DFT results

| compound | symmetry | method | elastic stiffness constant C<sub>11</sub> [GPa] | elastic stiffness constant C<sub>12</sub> [GPa] | elastic stiffness constant C<sub>13</sub> [GPa] | elastic stiffness constant C<sub>33</sub> [GPa] | elastic stiffness constant C<sub>44</sub> [GPa] | elastic stiffness constant C<sub>15</sub> [GPa] |
|---|---|---|---|---|---|---|---|---|
| ErAgP2Se6 | P-31c | r2SCAN+rVV10 | 68.7 | 31.4 | 10.6 | 29.9 | 10.9 | -4.1 |